Q: What does HSE06 on r2SCAN geometries give for a Zn atom (bonded to 4 O at 1.99 to 2.05 Å) in In-Ga-Zn oxide (amorphous, 1:1:4 metal atomic ratio) (melt-quench model no. 6, without defects) (remark: such values missed their lab check; a learned potential made the glass)?
A: The zinc-67 quadrupolar coupling C_Q is 34.8 MHz.

Task: estimate the LAK on r2SCAN geometries result for Zn-doped Si (Fd-3m, 3.12 at.% substitutional Zn, 1.5×10²¹ cm⁻³) (periodic dopants in the neutral charge state, lattice vectors of the r2SCAN-relaxed undoped host, spin-orbit effects omitted) (remark: not checked against measurements).
Answer: valence-band shift ΔE_v relative to the undoped crystal, aligned at the host cores 0.488 eV, unfolded spectral weight of the valence band maximum 75 %, Zn contribution to the valence band maximum 12 %, energy shift of the bottom of the conduction band on doping, with the cores of the host atoms lined up 0.177 eV, unfolded spectral weight of the conduction band minimum 97 % and percentage contribution of zinc to the conduction band minimum (CBM) 2.4 %

Task: estimate the r2SCAN on HSE06 geometries result for the Cr(Ti) defect in anatase titania (I41/amd, no. 141) (charge +1, spin 1/2, about Cs symmetry, nucleus: Ti with 6 O at 1.87 to 2.02 Å, 3.0 Å from the atom with the most spin, mean of 2 alike) (remark: not checked against measurements).
Answer: ⁴⁷Ti QCC 10.9 MHz

Q: What does rev-vdW-DF2 give for an ordered monolayer of the amine C8H19N (R-NH2 → RNH2*, R = octyl) on uncoated hexagonal La2O3 (0001) (2.99 molecules/nm², 2 per cell) (remark: not checked against measurements)?
A: The ΔE_rxn per molecule (vs uncoated surface + gas, negative if favourable) is -1.26 eV and the SAM formation energy per area vs the unfunctionalized surface and gas-phase precursor (favorable when negative) is -3.8 eV/nm².

Task: estimate the r2SCAN ΔSCF on r2SCAN+rVV10 geometries result for a C atom (in C2F3O2; bonded to 3 F and C) of the adsorbed product of the step OH* + CF3COOH → O2CCF3* + H2O on (010)-oriented β-Ga2O3 with a hydroxylated surface (terminal OH: 5.8 × 10¹⁴ cm⁻², bridging OH: 5.8 × 10¹⁴ cm⁻²) (coverage 0.73 × 10¹⁴ cm⁻²) (remark: not checked against measurements; the product may have lower forms).
Answer: C 1s XPS chemical shift referenced to the C atom bonded to C and 3 F in the free CF3COOH molecule -1.42 eV, initial-state C 1s CLS vs. C with 3 F and one C as nearest neighbors in CF3COOH vapor -0.36 eV and core-hole screening contribution to the C 1s binding energy shift with respect to C bound to 3 F and another C in gaseous CF3COOH -1.06 eV

Q: What does DD-PBE0 on r2SCAN geometries give for an extra Ta atom in organosilicate glass (SiCOH) with CH2 as a quarter of its bridges (charge +1, Fermi level at mid-gap, mean over cells' lowest sites) (remark: not checked against measurements; the glass is a bond-switching model)?
A: The E_sol (ref. free Ta atom) is -3.54 eV.

Task: estimate the LDA on r2SCAN+rVV10 geometries result for a ferroelectric o-phase (Pca21) ZrO2 (001) layer between two grounded N-terminated VN (111) contacts (t_FE = 8 cation layers, B1-VN strained to the FE lattice, abrupt monodomain model, P vs. cubic fluorite) (remark: the same calculation in HSE06 missed its lab check; the electrode is strained by up to 5.0%; an electrode reconstructed).
Answer: electron Schottky barrier height with polarization pointing toward the interface 2.46 eV and p-type SBH (polarization into the interface) 1.38 eV

Q: What does RPBE//rev-vdW-DF2 give for Al(C2H5)(acetylacetonate) adsorbed on Al-terminated Ni2Al3(10-11) (acac: acetylacetonate) (remark: the same calculation in rev-vdW-DF2 missed its lab check)?
A: The formation energy w.r.t. Al(s) + CH4(g) + H2O(g) + H2(g) is 5.27 eV.